| Compound | System | Functional | Remark | Result |
|---|---|---|---|---|
| interstitial hydrogen near the GeO2/Ge(001) heterointerface | 7.7 Å into Ge from interface 2, 2 Ge bonds at q = +1, 1 Ge bonds at q = -1 | TASK | one site in one model; a metastable level in HSE06; the same calculation in HSE06 missed its lab check | +1/0 trap level above the germanium valence band edge 0.34 eV |
| near-interface O vacancy in HfO2/Ge(001) | 1.1 Å into the amorphous HfO2 from interface 2, the lower (001) face of Ge against HfO2, at a site bonded to 1 Ge + 1 Hf | HSE | one site in one model; one charge is only metastable; includes a wider rearrangement of the stack; a nearby site is lower; a lower state of another sort isn't counted; not converged with the cell's size; this method missed its lab check | 0/-1 trap level above the germanium valence band edge 1.91 eV; (0/-1) charge transition level below the CBM of Ge -1.24 eV; trap energy ET − EV for the 0/-1 transition, with respect to the a-HfO2 valence band 3.69 eV; trap depth below the conduction band of amorphous HfO2, 0/-1 transition 1.87 eV; 0/-2 trap level above the germanium valence band edge 1.65 eV; (0/-2) charge transition level below the CBM of Ge -0.98 eV |
| near-interfacial V_Ge center in an Al2O3-on-Ge(001) stack | Al2O3/Ge(001) interface 1 at the upper face of the Ge, 4.7 Å deep in Ge, site with Ge coordination number 4 | HSE | one site in one model; a metastable level; not converged with the cell's size; this method missed its lab check | 0/-1 trap level above the germanium valence band edge 0.06 eV; (0/-1) charge transition level below the CBM of Ge 0.61 eV; trap energy ET − EV for the 0/-1 transition, with respect to the a-Al2O3 valence band 2.34 eV; trap depth below the conduction band of amorphous Al2O3, 0/-1 transition 3.10 eV |